Within r²SCAN, Mg₃Zn₂CdO₆ (Pm, #6) is found to have an electron effective mass m* of 0.28 m0.

The (010) surface of IrPtSi2 (Pmc21) (18.1 Å film) was studied in GGA-PBEsol, where its surface energy per unit area equals 2.40 J/m².

corundum-type indium(III) oxide (R-3c, #167) was studied in GGA-PBE, where its electron effective mass m* equals 0.14 m0. Experimentally, In2O3 (cubic, Ia-3) has an electron mass of 0.3 m_e.

A vanadium-for-molybdenum substitution in cubic double perovskite barium ferromolybdate (1 out of 4) was studied in GGA-PBE, where its substitution energy E_sub equals -0.73 eV.

the (110) Mn₂CoNi surface (P4/mmm, #123) (film thickness 4.0 Å) was studied in GGA-PBEsol, where its surface energy per unit area equals 2.40 J/m².

the (110) ordered Sn₀.₅Ge₀.₅Te surface (P4/mmm, #123) (film thickness 12.2 Å) was studied in PET-MAD-S 1.6 (machine-learned potential), where its surface energy per unit area equals 0.12 J/m².

The (110) surface of Ti2CN (P4/mmm) (4.2 Å film) was studied in GGA-PBEsol, where its mean NN distance equals 2.056 Å, its film thickness t from the outermost nuclear positions equals 2.205 Å and its shortest nearest-neighbor distance equals 2.021 Å.

NaLiCo₂O₄ (C2/m, #12) was studied in PET-OMat-S (machine-learned potential), where its V/N equals 9.0 Å3/atom.

Within LDA, the neutral Bᵢ defect in ordered NbS₀.₅Se₁.₅ (P3m1, #156) (24-site supercell) (remark: doubtful) is found to have an electronic DOS in a window of about ±0.4 eV centered on the Fermi energy of 0.474 states/eV per atom.

The (100) surface of epsilon-Ti2N (P42/mnm) (9.9 Å film) was studied in GGA-PBE, where its mean NN distance equals 2.055 Å, its film thickness t from the outermost nuclear positions equals 8.878 Å and its shortest nearest-neighbor distance equals 1.978 Å.

the (110) bcc gold surface (film thickness 4.6 Å) was studied in GGA-PBEsol, where its mean NN distance equals 2.806 Å, its film thickness t from the outermost nuclear positions equals 2.332 Å and its shortest nearest-neighbor distance equals 2.806 Å.

Within PET-MAD-S 1.6 (machine-learned potential), ordered Ba₀.₅Sr₀.₅F₂ (R-3m, #166) is found to have a V/N of 18.0 Å3/atom.